First-principles data

D022 titanium trialuminide, D0₂₂ phase by HSE06 (remark: not checked against measurements) => product ρλ of resistivity and mean free path (constant mean free path, along a) 14.1 ×10⁻¹⁶ Ω m², product ρλ of resistivity and mean free path (constant mean free path, along c) 15.2 ×10⁻¹⁶ Ω m², product ρλ of resistivity and mean free path (constant mean free path, averaged over directions) 14.4 ×10⁻¹⁶ Ω m²
wurtzite AlN [P63mc], Ge on Al's site, charge 0, spin 1/2, about Cs symmetry, nucleus: Al with 4 N at 1.86 to 1.89 Å, 3.2 Å from the atom with the most spin by r2SCAN on HSE06 geometries (remark: this charge is never the stable one) => quadrupole coupling eQVzz/h of ²⁷Al 1.65 MHz, net spin on the atom (in its Voronoi cell) 0.014 electrons
InGaZnO4 (amorphous, bare surface), surface O atom (bonded to H, Ga and In; level with the adsorbate-free surface's top heavy atom) beside reacted acetic acid (split into C2H3O2 (on In and Zn) and H (on O)), surface coverage 0.86 nm⁻² by r2SCAN ΔSCF on r2SCAN+rVV10 geometries (remark: its lab check passed, but had no case like this; one small patch, and a learned potential made the glass; other products may be lower) => core-level O 1s binding energy (from the vacuum level of the adsorbate-free surface, calibrated to one measured line) 538.64 eV, core-level O 1s binding-energy shift (relative to the substrate's own line) 2.60 eV, initial-state part of the O 1s shift (relative to the substrate's own line) 1.40 eV, final-state (screening) part of the O 1s shift (relative to the substrate's own line) 1.20 eV
hydrogen interstitial near the interface of nitrided SiO2 on polar 4H-SiC surfaces, 2.1 Å into the 4H-SiC from interface 2, the C face, (000-1), of 4H-SiC against nitrided SiO2, bonded to 1 C at charge +1, bonded to 1 C at charge -1 by HSE06 (remark: one site in one model) => net spin moment (charge state -1) 0.00 μB, length of the H atom's shortest bond, to C (charge state -1) 1.111 Å, intrinsic atomic orbital (IAO) charge of the H atom (charge state -1) 0.22 e
tetragonal Ru2Al3 [I4/mmm, No. 139], interstitial fluorine diffusion by RPBE on rescaled r2SCAN geometries (remark: not checked against measurements; the barrier differs much at the rougher settings that chose the path) => migration barrier for diffusion within the (001) plane (without zero-point energy) 0.53 eV, migration barrier for diffusion within the (001) plane (with zero-point energy from r2SCAN) 0.53 eV
gas-phase dissociation Rh(acac)(cod) → Rh(cod) + acac, acac: acetylacetonato, cod: 1,5-cyclooctadiene by ωB97M-V//ωB97X-D3(BJ) (remark: not checked against measurements) => bond dissociation energy at 0 K 4.28 eV
hydroxylated α-Al2O3(0001), with 15.3 bridging OH per nm², Hf atom (in Cl2Hf; bonded to 2 Cl, and to 4 O of the surface) of the adsorbed product of the step O-H* + O-HfCl3* → (O)2HfCl2* + HCl (earlier: HfCl4 binds at O-H and loses Cl as HCl), coverage 0.73 per nm² by PBEsol ΔSCF on r2SCAN+rVV10 geometries (remark: its lab check passed, but had no case like this; its calibration, in a metal, may not carry over; the product may have lower forms; less sure for a transition metal in a compound) => core-level Hf 4f7/2 binding energy (from the vacuum level of the adsorbate-free surface, calibrated to one measured line) 20.18 eV
wurtzite-structure AlN containing 16.7 at.% zinc and 16.7 at.% titanium relative to total cations, (0001) film, biaxial strain ε = +1%, one quasi-random cation arrangement in an Al32Zn8Ti8N48 cell by r2SCAN+rVV10 (remark: not checked against measurements) => lattice constant a 3.195 Å, lattice constant c 4.986 Å
F/H-terminated GaN(10-10) (one F per surface Ga, one H per surface N), etch step *NH + HF(g) → F (on 1 Ga) + *NH-H (HF splitting its H-F bond), simulation box with 0.99 nm² in-plane area by transition-state theory on HSE06-D3(BJ)//r2SCAN+rVV10 (remark: not checked against measurements) => log10 of the rate of crossing the barrier in s⁻¹ (from the gas at 1 Torr, per free site, 25 °C) -19.3, log10 of the rate of crossing the barrier in s⁻¹ (from the gas at 1 Torr, per free site, 250 °C) -10.0, log10 of the rate of crossing the barrier in s⁻¹ (from the gas at 1 Torr, per free site, 600 °C) -5.0, log10 of the rate constant of crossing the barrier in s⁻¹ (from the adsorbed state, 25 °C) -17.6, log10 of the rate constant of crossing the barrier in s⁻¹ (from the adsorbed state, 250 °C) -4.8, log10 of the rate constant of crossing the barrier in s⁻¹ (from the adsorbed state, 600 °C) 2.0
amorphous In-Ga-O with In:Ga = 3:1, O atom (bonded to 2 In and 1 Ga at 1.88 to 2.28 Å), undefected host, quenched structure no. 3 by r²SCAN (remark: such values missed their lab check; a learned potential made the glass) => quadrupole coupling C_Q of ¹⁷O 3.86 MHz, field-gradient asymmetry η 0.59
rutile SnO2 [P42/mnm], vacancy of O, charge +1, spin 1/2, about C2v symmetry, nucleus: Sn with 6 O at 2.05 to 2.12 Å, 3.71 Å from the atom with the most spin by DD-PBE0 on HSE06 geometries (remark: the isotropic part lacks core polarization) => isotropic ¹¹⁹Sn hyperfine coupling a -564 MHz, axial ¹¹⁹Sn hyperfine coupling b (A∥ = a + 2b) -13.4 MHz
hydroxylated monoclinic ZrO2(-111), with 4.5 bridging OH per nm², reaction O-H* + MoO2Cl2 → O-MoO2Cl* + HCl at a full inhibitor layer of (dimethylamino)trimethylsilane (bound by SiMe3(NMe2) + H* → SiC3H9* + C2H7N; 3.0 per nm²), less one molecule per cell,, 1.33 nm² cell by ωB97M-V//r2SCAN+rVV10 (remark: not checked against measurements; from a constrained structure, not a true saddle; the products lie above the transition state) => transition-state energy (relative to the separated reactants) -2.04 eV, shift of the transition-state energy by the inhibitor (inhibited less uninhibited surface, each at its best site) 0.10 eV
surface step CH2C(N)CHO* + O* → CH2C(N)CO* + OH* on the (111) face of copper by RPBE//rev-vdW-DF2 (remark: not checked against measurements) => reaction energy (each species adsorbed separately) 0.30 eV
oxygen vacancy (V_O) in amorphous indium gallium oxide with In:Ga = 1:2, model 8 (180 atoms/cell), Fermi level at E_C, reservoir ½O2 by HSE06 (relaxed in HSE06) (remark: a learned potential made the glass; not checked against measurements; corrected for the glass's own relaxation) => formation energy at the most stable site (charge +2) 2.12 eV
amorphous In-Ga-Zn-O (In:Ga:Zn = 3:1:2), Ga atom (neighbours O at 1.83, 1.84, 1.84 and 1.91 Å; nearest metal Zn at 3.03 Å; 2.52 Å from the defect) at interstitial H (charge +1; as a hydroxyl; nearest metals Zn at 2.2 Å, Ga at 2.5 Å, Ga at 2.8 Å, Zn at 2.8 Å and In at 3.0 Å) by HSE06 ΔSCF on r2SCAN geometries (remark: not checked against measurements; a learned potential made the glass; without the cell's charged background, about 0.2 eV higher per unit of positive charge) => core-level Ga 2p binding-energy shift (relative to its element's mean in the defect-free film) 0.27 eV
W (110), bare, reaction TaCl5 → TaCl4* + Cl* at a full inhibitor layer of (dimethylamino)trimethylsilane (bound by SiMe3(NMe2) → SiC5H14N* + ½ H2; 2.0 per nm²), A = 1.48 nm², P = 10 Pa by transition-state theory on rev-vdW-DF2//r2SCAN+rVV10 (remark: not checked against measurements; from a constrained structure, not a true saddle; the inhibitors move aside, over an unknown barrier; the top may be a constrained point on the way into the layer; with estimated vibrations) => Arrhenius activation energy of the reaction from the adsorbed state (400 °C) 0.27 eV, log10 of the rate constant of the reaction from the adsorbed state in s⁻¹ (400 °C) 11.6, log10 of the reverse rate constant in s⁻¹ (400 °C) -6.5, log10 of the reaction probability per collision (400 °C) -2.9